First-principles data

Calculations on Mg2OS (Pmmn, no. 59) with r2SCAN yield a density of 2.90 g/cm^3, a signed distance to the hull of all other phases (positive above) of 68 meV atom⁻¹ and a cohesive energy of 4.56 eV/atom.